Computed values

| formula | space group | functional | remark | energy relative to the composition-weighted average of Zr2CSi and Hf2CSi in their Pmc21 forms [meV per atom] |
|---|---|---|---|---|
| orthorhombic C1 Hf1 Si1 Zr1 | Pmc21, orthorhombic | PBEsol | doubtful: the cell and its end members may not have kept one structure | -0.818 |